Computed values

Crystal, Case, Functional, Remark, Total electron-impact ionization cross section at 70 eV [Å²], Total electron-impact ionization cross section at 100 eV [Å²], Total electron-impact ionization cross section at 200 eV [Å²], Total electron-impact ionization cross section at 500 eV [Å²], Total electron-impact ionization cross section at 1000 eV [Å²]
gaseous POBr2, name: dibromooxophosphorus, binary-encounter-Bethe (BEB) theory on Hartree-Fock orbitals with an ωB97M-V threshold, not checked against measurements, 11.1, 10.7, 8.38, 4.85, 2.92
gaseous InBr3(PMe3), name: tribromo(trimethylphosphine)indium, binary-encounter-Bethe (BEB) theory on Hartree-Fock orbitals with an ωB97M-V threshold, not checked against measurements, 26.7, 25.5, 19.7, 11.4, 6.90
gaseous MgCp(NCO), name: (cyclopentadienyl)(isocyanato)magnesium, binary-encounter-Bethe (BEB) theory on Hartree-Fock orbitals with an ωB97M-V threshold, not checked against measurements, 16.5, 16.2, 13.0, 7.75, 4.72
gaseous HfCl3(dmp), name: trichloro(3-dimethylaminopropyl)hafnium, binary-encounter-Bethe (BEB) theory on Hartree-Fock orbitals with an ωB97M-V threshold, not checked against measurements; Hartree-Fock's electronic state may differ from DFT's, 27.2, 26.5, 21.0, 12.3, 7.42
gaseous TaO, name: tantalum monoxide, binary-encounter-Bethe (BEB) theory on Hartree-Fock orbitals with an ωB97M-V threshold, not checked against measurements; Hartree-Fock's electronic state may differ from DFT's, 6.59, 6.29, 4.96, 2.94, 1.79
gaseous PhCN, name: benzonitrile, binary-encounter-Bethe (BEB) theory on Hartree-Fock orbitals with an ωB97M-V threshold, not checked against measurements, 14.4, 14.2, 11.4, 6.79, 4.14
gaseous GaH3(PMe3), name: trihydrido(trimethylphosphine)gallium, binary-encounter-Bethe (BEB) theory on Hartree-Fock orbitals with an ωB97M-V threshold, not checked against measurements, 16.6, 15.9, 12.4, 7.33, 4.49
gaseous TiPhCl3, name: trichloro(phenyl)titanium, binary-encounter-Bethe (BEB) theory on Hartree-Fock orbitals with an ωB97M-V threshold, not checked against measurements; Hartree-Fock's electronic state may differ from DFT's, 23.7, 23.0, 18.3, 10.7, 6.48
gaseous AlMe2(CH2tBu), name: dimethyl(neopentyl)aluminium, binary-encounter-Bethe (BEB) theory on Hartree-Fock orbitals with an ωB97M-V threshold, not checked against measurements, 22.4, 21.6, 16.9, 9.74, 5.86
gaseous WCl4(NH2), name: amidotetrachlorotungsten, binary-encounter-Bethe (BEB) theory on Hartree-Fock orbitals with an ωB97M-V threshold, not checked against measurements; Hartree-Fock's electronic state may differ from DFT's, 18.3, 17.8, 14.0, 8.19, 4.95
gaseous PH2(OEt), name: ethoxyphosphine, binary-encounter-Bethe (BEB) theory on Hartree-Fock orbitals with an ωB97M-V threshold, not checked against measurements, 10.6, 10.3, 8.23, 4.84, 2.93
gaseous OsS3, name: osmium trisulfide, binary-encounter-Bethe (BEB) theory on Hartree-Fock orbitals with an ωB97M-V threshold, not checked against measurements; Hartree-Fock's electronic state may differ from DFT's, 14.7, 13.9, 10.7, 6.13, 3.68
gaseous Mo(CO)3, name: tricarbonylmolybdenum, binary-encounter-Bethe (BEB) theory on Hartree-Fock orbitals with an ωB97M-V threshold, not checked against measurements; Hartree-Fock's electronic state may differ from DFT's, 13.9, 13.9, 11.6, 7.08, 4.37
gaseous C6H5I, name: iodobenzene, binary-encounter-Bethe (BEB) theory on Hartree-Fock orbitals with an ωB97M-V threshold, not checked against measurements, 17.2, 16.4, 12.7, 7.29, 4.38
gaseous TeI, name: tellurium monoiodide, binary-encounter-Bethe (BEB) theory on Hartree-Fock orbitals with an ωB97M-V threshold, not checked against measurements, 10.3, 9.27, 6.59, 3.55, 2.08
gaseous MoF2Cl, name: chlorodifluoromolybdenum, binary-encounter-Bethe (BEB) theory on Hartree-Fock orbitals with an ωB97M-V threshold, not checked against measurements; Hartree-Fock's electronic state may differ from DFT's, 8.49, 8.68, 7.44, 4.67, 2.92
gaseous PdBr, name: palladium monobromide, binary-encounter-Bethe (BEB) theory on Hartree-Fock orbitals with an ωB97M-V threshold, not checked against measurements; its ionization threshold is unsure; Hartree-Fock's electronic state may differ from DFT's, 10.1, 9.61, 7.57, 4.48, 2.73
gaseous CH2FCH2, name: 2-fluoroethyl radical, binary-encounter-Bethe (BEB) theory on Hartree-Fock orbitals with an ωB97M-V threshold, not checked against measurements, 5.72, 5.82, 4.92, 3.03, 1.88
gaseous WCl2Br, name: bromodichlorotungsten, binary-encounter-Bethe (BEB) theory on Hartree-Fock orbitals with an ωB97M-V threshold, not checked against measurements; Hartree-Fock's electronic state may differ from DFT's, 14.2, 13.6, 10.6, 6.09, 3.67
gaseous CMe, name: methylcarbon, binary-encounter-Bethe (BEB) theory on Hartree-Fock orbitals with an ωB97M-V threshold, not checked against measurements, 4.96, 4.81, 3.79, 2.21, 1.33
gaseous MeOCH2CH2OMe, "name: 1,2-dimethoxyethane", binary-encounter-Bethe (BEB) theory on Hartree-Fock orbitals with an ωB97M-V threshold, not checked against measurements, 13.6, 13.6, 11.2, 6.75, 4.13
gaseous SiF3(NEt2), name: (diethylamino)trifluorosilane, binary-encounter-Bethe (BEB) theory on Hartree-Fock orbitals with an ωB97M-V threshold, not checked against measurements, 16.2, 16.5, 14.0, 8.62, 5.34
gaseous S(OH)(OEt), name: ethoxo(hydroxo)sulfur, binary-encounter-Bethe (BEB) theory on Hartree-Fock orbitals with an ωB97M-V threshold, not checked against measurements, 11.5, 11.4, 9.33, 5.60, 3.43
gaseous MoPhCl5, name: pentachloro(phenyl)molybdenum, binary-encounter-Bethe (BEB) theory on Hartree-Fock orbitals with an ωB97M-V threshold, not checked against measurements; Hartree-Fock's electronic state may differ from DFT's, 30.6, 29.8, 23.5, 13.7, 8.29
gaseous SnBr2I, name: dibromoiodotin, binary-encounter-Bethe (BEB) theory on Hartree-Fock orbitals with an ωB97M-V threshold, not checked against measurements, 16.3, 15.0, 10.9, 6.01, 3.54
gaseous Ti(OEt)4, name: tetraethoxotitanium, binary-encounter-Bethe (BEB) theory on Hartree-Fock orbitals with an ωB97M-V threshold, not checked against measurements; Hartree-Fock's electronic state may differ from DFT's, 29.3, 29.4, 24.2, 14.7, 8.99
gaseous Co(EtCp)H, name: (ethylcyclopentadienyl)hydridocobalt, binary-encounter-Bethe (BEB) theory on Hartree-Fock orbitals with an ωB97M-V threshold, not checked against measurements; its ionization threshold is unsure; Hartree-Fock's electronic state may differ from DFT's, 18.6, 18.3, 14.9, 9.02, 5.56
gaseous PhCF3, name: trifluoromethylbenzene, binary-encounter-Bethe (BEB) theory on Hartree-Fock orbitals with an ωB97M-V threshold, not checked against measurements, 15.0, 15.3, 13.0, 8.06, 5.01
gaseous Ti(MeCp)I3, name: triiodo(methylcyclopentadienyl)titanium, binary-encounter-Bethe (BEB) theory on Hartree-Fock orbitals with an ωB97M-V threshold, not checked against measurements; Hartree-Fock's electronic state may differ from DFT's, 31.0, 29.2, 22.2, 12.6, 7.56
gaseous Ga(OMe)2, name: dimethoxogallium, binary-encounter-Bethe (BEB) theory on Hartree-Fock orbitals with an ωB97M-V threshold, not checked against measurements, 11.2, 11.3, 9.47, 5.93, 3.72
gaseous C6H5Cl, name: chlorobenzene, binary-encounter-Bethe (BEB) theory on Hartree-Fock orbitals with an ωB97M-V threshold, not checked against measurements, 15.1, 14.7, 11.6, 6.78, 4.11
gaseous cyclohexanone, -, binary-encounter-Bethe (BEB) theory on Hartree-Fock orbitals with an ωB97M-V threshold, not checked against measurements, 14.9, 14.8, 12.1, 7.20, 4.39